First-principles data

glassy Al0.92Y0.08O1.5 | r2SCAN+rVV10 (remark: a learned potential made the glass) | density ρ 3.319 g/cc | E 153 GPa | mean cation coordination number 4.69 | average nearest-neighbor bond length 1.861 Å | formation energy relative to the pure elements -3.28 eV per atom
melt-quenched amorphous B10Co42Fe39P9 | r²SCAN (remark: a learned potential made the glass) | density ρ 7.723 g/cc | average number of nearest neighbors per atom 12.2 | average nearest-neighbor bond length 2.486 Å | formation energy relative to the pure elements -0.0449 eV per atom
glassy Li2O/ZnO-doped SiO2 (14.9 mol% Li2O and 5.7 mol% ZnO) | r2SCAN+rVV10 (remark: a learned potential made the glass) | density ρ 2.415 g/cc | E 63.0 GPa | mean cation coordination number 3.90 | average nearest-neighbor bond length 1.731 Å | formation energy relative to the pure elements -2.82 eV per atom
glassy Si0.79K0.21O1.685 | r2SCAN+rVV10 (remark: a learned potential made the glass) | density ρ 2.301 g/cc | E 53.7 GPa | mean cation coordination number 4.66 | average nearest-neighbor bond length 2.042 Å | formation energy relative to the pure elements -2.90 eV per atom